Calculated properties

A (110)-oriented surface of Hf$_2$Ge$_3$ (Pmmn) was studied in r²SCAN+rVV10, where its surface energy equals 1.5 J/m2.